First-principles data

formula, system, method, remark, log10 of the desorption rate constant in s⁻¹ (200 °C), log10 of the desorption rate constant in s⁻¹ (300 °C), log10 of the desorption rate constant in s⁻¹ (400 °C)
Ir(211) with adsorbed cyclo-CH2CH2CH2CH2CH2, -, detailed balance with unit sticking on r2SCAN+rVV10//rev-vdW-DF2, the same calculation in rev-vdW-DF2 missed its lab check on binding energies, 6.0, 7.7, 8.9
AlH2[MeC(NMe)2] on CoAl(110) with Al/Co termination, "Me-amd: N,N'-dimethylacetamidinate", detailed balance with unit sticking on r2SCAN+rVV10//rev-vdW-DF2, the same calculation in rev-vdW-DF2 missed its lab check on binding energies; the slab's lower magnetic state isn't used, -27.0, -19.3, -13.9
AlF3/Mo(110) adsorption system, -, detailed balance with unit sticking on r2SCAN+rVV10//rev-vdW-DF2, the same calculation in rev-vdW-DF2 missed its lab check on binding energies, -7.3, -3.2, -0.4
WF6 adsorbed on Si-terminated t-WSi2(112), -, detailed balance with unit sticking on rev-vdW-DF2, this method missed its lab check on binding energies, 5.4, 7.1, 8.2
CH3CH(CH3)CH(CH3)CH3 adsorbed on Ru(10-15), -, detailed balance with unit sticking on r2SCAN+rVV10//rev-vdW-DF2, the same calculation in rev-vdW-DF2 missed its lab check on binding energies, 4.0, 6.2, 7.7
"PF3 adsorbate on NiSi2(111), Si-terminated", -, detailed balance with unit sticking on optB88-vdW//rev-vdW-DF2, the same calculation in rev-vdW-DF2 missed its lab check on binding energies, 12.3, 12.7, 13.0
"NO adsorbate on Mo5Si3(110), Si-terminated", -, detailed balance with unit sticking on RPBE//rev-vdW-DF2, the same calculation in rev-vdW-DF2 missed its lab check on binding energies, -3.3, 0.3, 2.8
"C2H6/C54-TiSi2(131) (Si/Ti-terminated, axis convention a < b < c)", -, detailed balance with unit sticking on r2SCAN+rVV10//rev-vdW-DF2, the same calculation in rev-vdW-DF2 missed its lab check on binding energies, 8.5, 9.6, 10.3